Compound & Method & Net magnetic moment [μB per atom] \\
\hline
zircon-type scandium arsenate & r²SCAN+rVV10 & 0.0 \\